ScNb2Mn3 in P4/mmm (at 4 GPa) was studied in HSE06 (remark: doubtful: the cells may be in different spin or electronic states, so their differences needn't come from the stated change; without LO-TO splitting), where its highest zone-center phonon frequency equals 243 cm⁻¹. rhombohedral AlAs3Ga3Sb in R3m was studied in PBEsol (remark: without LO-TO splitting), where its highest zone-center phonon frequency equals 336 cm⁻¹.